{"formula": "hexagonal BMn5Si3 (11-22) surface", "sg": "P6_3/mcm", "case": "slab: large", "xc": "RPBE", "RPBE ΔE_ads(*C) [eV]": 1.85}
{"formula": "monoclinic AgCdInSe3", "sg": "Cm", "xc": "DD-r²SCANH with spin-orbit coupling", "difference between the lowest direct and fundamental band gaps (E_dir − Eg) in DD-r2SCANH [eV]": 0.00}
{"formula": "Ba6MnNb4O18", "sg": "R-3m", "xc": "r2SCAN meta-GGA", "bulk modulus B0 [GPa]": 129}
{"formula": "ullmannite-type PdSSb", "xc": "r2SCAN meta-GGA", "shear modulus G [GPa]": 36, "tensile modulus [GPa]": 97}